Computed values

cubic gallium monoarsenide, H$_\text{i}$, charge 0, spin 1/2, about C3v symmetry, nucleus: H with 1 Ga at 1.68 Å and 1 As at 1.71 Å, part of the defect, 1.71 Å from the atom with the most spin
functional: r2SCAN on HSE06 geometries
remark: this charge is never the stable one
A$_{iso}$(¹H): 11.6 MHz
¹H dipolar hyperfine coupling T (A∥ = a$_{iso}$ + 2T): 16.8 MHz
Voronoi spin population of the atom: 0.139 electrons

O(2×2)/Ru(0001) surface with hcp-site O at 1/4 ML coverage, C atom (bonded to 3 H and C; one of 4 alike) of intact adsorbed SiH3(NiPr2), coverage = 0.99/nm2
functional: r2SCAN on r2SCAN+rVV10 geometries
remark: at best metastable, as a reacted form is lower; the hole is probably overscreened in this small cell
final-state Bader charge of C, including the core-hole charge: -1.10 e
extra electrons in the adsorbate's Bader volumes with the core hole relative to the ground state (overestimate of charge transfer): 0.32

the gas-phase reaction RuH2(PF3)4 → RuH2(PF3)3 + PF3
functional: PBE0-D3(BJ)
remark: this method missed its lab check
bond dissociation enthalpy, ΔH_298: 189.8 kJ/mol
ΔrS(298 K, 1 bar): 171 J/(mol K)

amorphous SiO2 with 4.1 OH per nm², reaction [C2F3O2]* + Hf(NMe2)4 → NMe2* + [C2F3O2]Hf(NMe2)3 (Hf(NMe2)4 = tetrakis(dimethylamido)hafnium) at a full inhibitor layer of CF3COOH (bound by CF3COOH + OH* → C2O2F3* + H2O; 3.4 per nm²), 1.45 nm² cell
functional: optB88-vdW//r2SCAN+rVV10
remark: not checked against measurements; one patch of a glass that a learned potential made; the separated products may be too high; the slab has a lower form
reaction energy from the separated reactants to the separated products: -1.11 eV

one Sn atom on free-standing monolayer h-BN with a single B vacancy whose 3 rim atoms are replaced by O, at the transition state for passing through
functional: r2SCAN+rVV10
sheet deformation energy: 9.53 eV

H$_2$O(ads) on Ir(111)
functional: detailed balance with unit sticking on r2SCAN+rVV10//rev-vdW-DF2
remark: the same calculation in rev-vdW-DF2 missed its lab check on binding energies
log10 of the thermal desorption rate constant k$_{des}$ in s⁻¹ at 200 °C: 8.2
log10 of the thermal desorption rate constant k$_{des}$ in s⁻¹ at 300 °C: 9.3
log10 of the thermal desorption rate constant k$_{des}$ in s⁻¹ at 400 °C: 10.1

(2×1)-reconstructed Ge(100) surface with each dimer atom capped by a single H, band of the antisymmetric deformation of CH3 bonded to N (12 modes per cell) at the reacting site after the step Ge-H* + Hf(NMe2)4 → Ge-Hf(NMe2)3* + HNMe2, simulation cell of 1.3 nm²
functional: r2SCAN+rVV10
remark: the product may have lower forms
intensity-weighted mean harmonic frequency: 1471 cm^-1
ω$_{harm}$ (D in place of H): 1056 cm^-1

pseudomorphic Rh overlayer on clean cubic TaN(100), 2-monolayer film
functional: r2SCAN+rVV10
remark: includes a change of the substrate itself; a form with a torn or sheared substrate is lower; a soft, vacancy-free slab, unlike the real crystal; the slab's layers can slide, which moves energies by 0.2 eV
work function, φ: 4.38 eV
shortest adlayer–N(substrate) interatomic distance, first adlayer: 2.13 Å
q$_{Bader}$ per atom (first layer): -0.32 e
size of the outermost atomic layer's Hirshfeld spin moment, per atom: 1.51 μB
surface d-band center vs. E$_F$, top layer: -1.72 eV

OH-covered a-InGaZnO$_4$ with 6.9 OH nm⁻², reaction O-H* + O-WF5* → (O)2WF4* + HF (later ligand exchange; following O-H* + WF6 → O-WF5* + HF; the grafted W is bonded to one O and one OH of the surface), surface supercell of 1.16 nm²
functional: r2SCAN+rVV10
remark: one patch of a glass that a learned potential made
Bader net atomic charge on the reacting O atom, transition state: -1.15 e
Bader net atomic charge on the reacting H atom, transition state: 0.70 e
Bader net atomic charge on the reacting W atom, transition state: 3.30 e
Bader net atomic charge on the reacting F atom, transition state: -0.75 e

out-diffusion of oxygen at the (110) face of copper, 1.8 O nm⁻², initial state: lowest-energy site 2.15–4.3 Å deep, final state: lowest-energy site ≤ 2.15 Å deep
functional: r2SCAN+rVV10 + harmonic transition-state theory on rescaled rev-vdW-DF2 geometries and vibrations
log10 of the rate coefficient in 1/s at 200 °C: 8.1
log10 of the rate coefficient in 1/s at 300 °C: 8.9
log10 of the rate coefficient in 1/s at 400 °C: 9.5

added Ta atom in a-Ru$_{50}$Ta$_{50}$, relaxed from the largest voids, site-averaged
functional: PBEsol on r2SCAN geometries
remark: not checked against measurements; a learned potential made the glass
E$_{sol}$ (ref. bulk Ta): 0.59 eV
solution energy at the easiest hop's saddle against bulk Ta: 1.88 eV

alpha-AlF$_3$ (01-12), 6-fold coordinated site, ligand transfer F* + Si(CH3)4 → CH3* + SiF(CH3)3, which hands CH3 to a top Al atom (originally bonded to 6 F), cell area 1.92 nm²
functional: r2SCAN+rVV10
zero-point correction to the activation barrier from the adsorbed state: -0.01 eV
zero-point energy correction to the transition-state energy, relative to the separated reactants: -0.01 eV
ZPE correction to the adsorption energy before reaction: 0 eV

an N dangling bond (backed by three Ga) near the interface of Si3N4 on GaN(1-100), 1.0 Å into the GaN from interface 2, total charge 0, reaction: N• + H2 → N-H + H
functional: RPBE
remark: one path at one site in one model; the start was held apart, and is no minimum; not checked against measurements
total-energy change from initial to final state: -0.86 eV

cerium-doped ZrO$_2$ in the polar Pca2_1 phase, Ce on 6.25% of cation sites, (001)-oriented film, ε = -3% (biaxial), one Zr$_{30}$Ce$_2$O$_{64}$ special quasirandom structure, monodomain, x1 along the long cell axis, x3 along P referenced to fluorite
functional: DFT (r2SCAN)
remark: not checked against measurements
elastic stiffness constant C$_{11}$: 445 GPa
elastic stiffness constant C$_{22}$: 386 GPa
elastic stiffness constant C$_{33}$: 417 GPa
elastic stiffness constant C$_{23}$: 160 GPa
elastic stiffness constant C$_{13}$: 145 GPa
elastic stiffness constant C$_{12}$: 209 GPa

non-crystalline In–Ga–Zn oxide with [In]:[Ga]:[Zn] = 1:2:1, O atom (bonded to 3 In; 3.29 Å from the defect) at an O vacancy (charge +2; the missing O was bonded to 1 In and 2 Ga; nearest metals Ga at 2.0 Å, In at 2.4 Å, Ga at 2.6 Å, Zn at 2.6 Å and In at 3.2 Å)
functional: DFT (r2SCAN)
remark: not checked against measurements; a learned potential made the glass; includes a lasting rearrangement of the glass; without the cell's charged background, about 0.2 eV higher per unit of positive charge; with the core hole its sign may differ
initial-state chemical shift of the O 1s binding energy from its mean in the defect-free film: -0.39 eV
O 1s binding energy shift without final-state effects, relative to the same atom in the absence of the defect: -0.26 eV

bare W(110) surface, reaction Mo(PhEt)2 → C16H19Mo* + H* (by C-H scission; Mo(PhEt)2 = bis(ethylbenzene)molybdenum) at a full inhibitor layer of ethanol (bound by EtOH → C2H5O* + ½ H2; 6.7 per nm²), less one molecule per cell,, supercell area of 1.48 nm²
functional: r2SCAN+rVV10
remark: an unconfirmed saddle; the inhibitors move aside, over an unknown barrier; the reference layer relaxed to a lower form
transition-state C–H distance (reacting atoms): 1.55 Å
transition-state H–W distance (reacting atoms): 2.06 Å
transition-state C–W distance (reacting atoms): 2.50 Å

gaseous AlCl(SH)⁺, singlet, cation of: chloro(sulfanyl)aluminium
functional: ωB97X-D3(BJ)
Al partial atomic charge (Hirshfeld): 0.88 e
Cl partial atomic charge (Hirshfeld): -0.01 e
Hirshfeld charge on the SH ligand: 0.13 e

Xe + Bi system (two neutral atoms in free space), most stable electronic state found, E = 0 for the dissociated atoms
functional: scalar-relativistic r2SCAN
remark: not checked against measurements; lacks spin-orbit coupling, which matters here
two-body interaction energy at 1.2 Å separation: 178.5 eV
two-body interaction energy at 1.3 Å separation: 122.8 eV
two-body interaction energy at 1.4 Å separation: 85.92 eV
two-body interaction energy at 1.5 Å separation: 60.85 eV
two-body interaction energy at 1.6 Å separation: 43.39 eV
two-body interaction energy at 1.8 Å separation: 22.27 eV

(0001) surface of 4H-SiC with every top-layer Si atom terminated by a single OH, F atom (bonded to B) of intact adsorbed BF3, coverage = 1.02/nm2
functional: r2SCAN on r2SCAN+rVV10 geometries
remark: an idealized termination
Q$_{Bader}$ of F (ground state): -0.84 e
final-state Bader charge of F, including the core-hole charge: 0.01 e
extra electrons in the adsorbate's Bader volumes with the core hole relative to the ground state (overestimate of charge transfer): 0.10

an isolated pair of neutral Cr and Zn atoms, lowest electronic state found, spin-unrestricted
functional: scalar-relativistic r2SCAN
⟨S²⟩ at 0.6 Å: 2.02
⟨S²⟩ at 0.7 Å: 2.02
⟨S²⟩ at 0.8 Å: 2.02
⟨S²⟩ at 0.9 Å: 2.01
⟨S²⟩ at 1 Å: 2.01
⟨S²⟩ at 1.1 Å: 2.16

the gas-phase reaction SiH3OCH(CH3)2 → SiH2OCH(CH3)2 + H
functional: ωB97M-V//PBE0-D3(BJ)
remark: not checked against measurements
reaction enthalpy Δ$_r$H at T = 298 K: 387.7 kJ/mol

Mo3Ir (Pm-3n)
functional: LAK
remark: not checked against measurements; the lattice has imaginary phonons at 295 K in one or more functionals
ballistic conductance per unit area across the (001) plane: 0.687 ×10¹⁵ S/m²
ballistic conductance per unit area across the (110) plane: 0.747 ×10¹⁵ S/m²
ballistic conductance per unit area across the (111) plane: 0.779 ×10¹⁵ S/m²
orientation-averaged ballistic conductance per unit area: 0.744 ×10¹⁵ S/m²

NH$_3$/β-Si$_3$N$_4$(10-10) adsorption system with site densities of 4.5 per nm² for NH$_2$ and 4.5 per nm² for NH, molecular adsorption, coverage 0.76 nm⁻²
functional: r2SCAN+rVV10
energy cost of deforming the surface to its adsorbed geometry: 0.08 eV
E$_{def}$(adsorbate): 0.00 eV
adsorbate-slab interaction energy, excluding deformation energies: -0.48 eV
adsorption energy contribution from nonlocal vdW correlation: -0.13 eV
change in zero-point energy upon adsorption: 0.06 eV
top harmonic vibrational wavenumber of the adsorbate: 3570 cm^-1

dissociation of adsorbed SiCl$_3$I into SiCl$_2$I* and Cl* on Si-terminated CoSi$_2$(111)
functional: optB88-vdW//rev-vdW-DF2
remark: not checked against measurements
reaction energy E$_{rxn}$, non-interacting separate adsorbates: -0.78 eV